## CoCl2(10-14) with one added CoCl2 unit, ligand transfer Cl* + H(Me2amd) → Me2amd* + HCl (Me2amd = N,N'-dimethylacetamidinate), which hands Me2amd to the added Co atom (originally bonded to 4 Cl), 1.49 nm² cell
r2SCAN+rVV10 results
length of the new N-Co bond in the product: 2.08 Å